First-principles data

PBEsol gives PbHf₂C MAX phase (-1.5% biaxial strain in the (0001) plane) a lowest Γ-point phonon frequency excluding acoustic modes (imaginary reported as negative) of 44.29 cm-1.